At the r2SCAN+rVV10//rev-vdW-DF2 level, H transfer from adsorbed Ti(CH<sub>3</sub>)<sub>2</sub> to the Si/Ti-terminated C54-TiSi<sub>2</sub>(131) surface (unit cell with a < b < c) to give Ti(CH<sub>2</sub>)(CH<sub>3</sub>)* and H* (remark: the same calculation in rev-vdW-DF2 missed its lab check; the barrier may be too low, as DFT didn't follow the whole path) shows an activation barrier from the adsorbed reactant of 1.05 eV.
According to rev-vdW-DF2, the reaction HfCp2* → Hf(cyclo[CCHCHCHCH])(Cp)* + H* on Hf/N-terminated HfN(100) (remark: this method missed its lab check) has an activation barrier from the adsorbed reactant of 0.90 eV.